cubic Ba4Pd6Sb17 [I-43m] was studied in DFT (r2SCAN), where its density equals 6.44 g/cm³, its energy above competing phases equals 270 meV/atom, its cohesive energy equals 3.17 eV/atom and its states at Fermi level equals 0.58 per eV per atom.
Within DFT (r2SCAN), NaPtGa2Al4 [P4/mmm] is found to have an energy above competing phases of 0 meV/atom and a states at Fermi level of 0.29 per eV per atom.
orthorhombic NaLi3CuAgSb2 [Pmm2] was studied in r²SCAN+rVV10 with the gap of HSE06, with independent particles, where its film's extinction coefficient k at 365 nm equals 2.26 and its film's refractive index n at 365 nm equals 4.00.
the tetragonal MgNiO2 (201) surface [P4_2/mmc] was studied in r²SCAN+U, where its surface energy equals 1.50 J/m2.
rhombohedral Mg5SiSb2 [R-3m] (temperature: 300, bands: hse06, carriers: electrons, doping: 19) was studied in phonons at Γ and the response to a field (r²SCAN+rVV10), where its static permittivity, as AMSET was given it equals 22.7 and its polar phonon's effective energy equals 29 meV.
Within DFT (r2SCAN), SnSb4As3 [R3m] is found to have a formation energy of 0.01 eV/atom.
orthorhombic Mg3Te2I2 [Pmn2_1] was studied in r²SCAN+rVV10, where its static dielectric constant equals 6.9.
Within DFT (r2SCAN), VReB2 [Amm2] is found to have a resistivity at 300 K of a square wire 8 nm wide in r2SCAN of 19.7 μΩ cm.